Computed values

[r2SCAN + SOC] Ag2PdSnF8 (space group P-1) (remark: The undoped crystal's own electrons and holes change the coefficient by 10 μV/K or more up to 10¹⁸ per cm³ at 900 K, and the second set's often at heavier doping and lower temperature too. Those values hang on the gap, and on giving electrons and holes the same relaxation time. r2SCAN usually makes a gap too narrow. HSE06 gives these bands a gap of 2.94 eV; The holes are so heavy that they may hop rather than move in bands, which the calculation assumes): intrinsic carrier concentration at 600 K = 5.4e+15 cm^-3, intrinsic carrier concentration at 900 K = 5.7e+17 cm^-3